When WTeMoO9 (Amm2) is calculated with PBE, the average distance between Te and its 6 nearest neighbours is 1.912 Å.
When NaSbTeSe (P2/m) is calculated with PBEsol, the average distance between Te and its 6 nearest neighbours is 3.050 Å and the average distance between Se and its 6 nearest neighbours is 3.056 Å.
We ran PBE on In3Ga3TeSe5 (Pm) and found that its average distance between Te and its 6 nearest neighbours is 2.986 Å and its average distance between Se and its 6 nearest neighbours is 2.903 Å.
We ran r2SCAN on ordered PbTe0.5S0.25Se0.25 (Pmmm) and found that its average distance between Te and its 6 nearest neighbours is 3.166 Å.
We ran PBEsol on ordered PbCdSnTe0.5Se2.5 (Cm) and found that its average distance between Te and its 6 nearest neighbours is 3.059 Å and its average distance between Se and its 6 nearest neighbours is 2.970 Å.
When ordered K6CTe0.5Se0.5 (P2/m) is calculated with PBEsol, the average distance between Te and its 6 nearest neighbours is 3.420 Å.